Calculated properties

orthorhombic AlB2PAs2 (Imm2, orthorhombic), +2% uniaxial deformation along [010]
functional: PBEsol
a-axis length: 3.505 Å
b: 10.74 Å
cell parameter along the c axis: 5.052 Å
crystal density: 4.006 g cm⁻³
average nearest-neighbor distance ⟨d_NN⟩: 2.083 Å
minimum first-shell distance around Al: 2.311 Å

PtPdNi4 (F-43m)
functional: PBEsol
bulk modulus: 229 GPa

tetragonal WCo3Al2 (P4/mmm, tetragonal), (001)-plane biaxial strain: -1.5%
functional: r²SCAN+rVV10
density of states within about 0.2 eV of the Fermi energy: 0.384 states/eV per atom
strain energy: 7.410 meV per atom
average in-plane normal stress (+ tensile, − compressive): -6.771 GPa

hexagonal BaCaOS (P63mc, hexagonal)
functional: SevenNet-l3i5 (machine-learned potential)
G_VRH: 16.55 GPa
modulus of elasticity (Hill average): 44.36 GPa
single-crystal elastic constant C11: 67.21 GPa
single-crystal elastic constant C12: 31.70 GPa
single-crystal elastic constant C13: 38.63 GPa
single-crystal elastic constant C33: 63.22 GPa

tetragonal Y3Li2Ag (P4/mmm, tetragonal)
functional: PET-MAD-S 1.6 (machine-learned potential)
remark: without LO-TO splitting
highest optical phonon frequency at Γ: 338 1/cm

trigonal NiCu2 (P-3m1, trigonal)
functional: HSE06
remark: doubtful: it includes the strain energy of another functional's geometry
E_f: 0.10 eV per atom

monoclinic ordered Hf0.5Zr0.5SnS4 (Cm, monoclinic)
functional: r²SCAN+D3(BJ)
remark: doubtful
effective mass of electrons: 0.61 m_e

monoclinic HfCl2IBr (Pc, monoclinic)
functional: LDA
cell volume per atom: 29.1 Å3/atom

orthorhombic Mn3HgS3Te (Pmm2, orthorhombic), cell parameters taken from Mg3HgS3Te
functional: optB86b-vdW
net spin moment: 1.87 μ_B/atom

MgCd3S4 (R3m), -1.5% biaxial strain in the (10-10) plane
functional: mBEEF
cell volume per atom: 24.6 Å3/atom

cubic LiYRhP (F-43m, cubic)
functional: PBEsol
remark: doubtful
static k value: 29.1

tetragonal SrRh2GeP (I4mm, tetragonal)
functional: PET-OMAD-S (machine-learned potential)
E_f: -0.92 eV per atom

fluorite-type nickel disilicide, (110)-plane biaxial strain: +1.5%
functional: HISS
lowest zone-centre optic mode frequency (negative when imaginary): 302.5 1/cm

tetragonal MnVCo6Al4 (I4/mmm, tetragonal)
functional: r2SCAN
remark: doubtful
E_f: -0.44 eV per atom

tetragonal ordered AlAs0.25Sb0.75 (P-4m2, tetragonal)
functional: PBEsol+D3(BJ)
hole conductivity effective mass (directional harmonic mean): 0.183 m_e

triclinic CuAgAl2Se2Te2 (P1, triclinic)
functional: PBEsol
remark: without LO-TO splitting
highest optical phonon frequency at Γ: 347 1/cm

rhombohedral caesium hexafluorobromate (R-3m, rhombohedral), (11-20)-plane biaxial strain: +0.75%
functional: PET-OMat-S+D3(BJ) (machine-learned potential)
strain energy: 0.132 meV per atom
average in-plane normal stress (+ tensile, − compressive): 0.155 GPa

tetragonal Ta2NbRu (P4/mmm, tetragonal), (100)-plane biaxial strain: -1.5%
functional: SCAN
cell volume per atom: 16.2 Å3/atom

tetragonal AuPd2Sn (P4/mmm, tetragonal)
functional: PET-OMat-S (machine-learned potential)
remark: without LO-TO splitting
highest optical phonon frequency at Γ: 158 1/cm

orthorhombic HfNb5Pd2 (Immm, orthorhombic)
functional: r2SCAN
crystal density: 10.13 g cm⁻³
average nearest-neighbor distance ⟨d_NN⟩: 2.771 Å
a-axis length: 3.530 Å
b: 4.411 Å
cell parameter along the c axis: 18.02 Å
mean bond length at the Nb site for 14-fold coordination: 3.042 Å

CdI2-type tin(IV) selenide, uniaxial ε_[1-100] = +2.25%, ε_⊥ = 0
functional: QSGW
calculated E_g^dir: 1.913 eV
measured: unstrained SnSe2 (CdI2 type, P-3m1): smallest direct gap = 1.97 eV (single crystal, 77 K, allowed direct transitions, optical absorption edge)

tetragonal B2AsP (P-4m2, tetragonal)
functional: r2SCAN
crystal density: 4.190 g cm⁻³
average nearest-neighbor distance ⟨d_NN⟩: 2.000 Å
mean bond length at the P site for 4-fold coordination: 1.983 Å
mean bond length at the As site for 4-fold coordination: 2.052 Å

trigonal TiSSe (P3m1, trigonal)
functional: r²SCAN+D3(BJ)
crystal density: 4.258 g cm⁻³
average nearest-neighbor distance ⟨d_NN⟩: 2.487 Å
a-axis length: 3.407 Å
cell parameter along the c axis: 24.66 Å
avg. NN distance at the Ti site (6 neighbors): 2.501 Å

TaNiGa (I4mm)
functional: HSE06
density of states within about 0.2 eV of the Fermi energy: 0.372 states/eV per atom
average v_F: 6.560 10⁵ m/s
G_VRH: 81.49 GPa
modulus of elasticity (Hill average): 214.1 GPa
single-crystal elastic constant C11: 282.1 GPa
single-crystal elastic constant C12: 139.5 GPa

tetragonal FeBe3 (P4/mmm, tetragonal), -1.6% uniaxial deformation along [110]
functional: HSE06
remark: not the ground state; doubtful: it relaxed to a cell whose proportions differ from the given one's by over 8%
cell volume per atom: 8.7 Å3/atom

monoclinic NiCuAg3 (Cm, monoclinic)
functional: PBEsol
lowest zone-centre optic mode frequency (negative when imaginary): 106.8 1/cm

orthorhombic TiRuAl4 (Cmmm, orthorhombic)
functional: SevenNet-l3i5 (machine-learned potential)
E_f: -0.37 eV per atom

rhombohedral CuSiTe3 (R-3, rhombohedral)
functional: r2SCAN
density of states within about 0.4 eV of the Fermi energy: 0.640 states/eV per atom

orthorhombic ZrNbWPd (Immm, orthorhombic), +2% uniaxial deformation along [010]
functional: r2SCAN
density of states within about 0.2 eV of the Fermi energy: 0.813 states/eV per atom
strain energy: 3.225 meV per atom
uniaxial tensile stress (negative in compression): 2.688 GPa

CaMg2Se3 (Immm)
functional: HSE06
calculated band gap: 3.20 eV

trigonal HfSn2O6 (P-31m, trigonal), -1.2% uniaxial deformation along [0001]
functional: PBEsol
static k value: 17.3

monoclinic ordered Zr0.5Ti0.5Te2 (C2/m, monoclinic), at 3 GPa
functional: HSE06+D3(BJ)
calculated band gap: 0.00 eV